Crystal & Space group & Case & Functional & Remark & Segregation energy to the dislocation with E$_F$ at VBM + 0.09 eV, sign chosen so that positive means attraction [eV] & Segregation energy to the dislocation with E$_F$ at VBM + 0.85 eV, sign chosen so that positive means attraction [eV] \\
\hline
GaAs & F-43m & Te on As's site at the As core of the Frank partial of vacancy type, Burgers vector 1/3⟨111⟩, line along ⟨110⟩, fault plane (111), lowest core structure found, one defect per 16.0 Å of line & r2SCAN & this method missed its lab check in Si; includes the potential of a charged line, which depends on the cell & 0.62 & 1.25 \\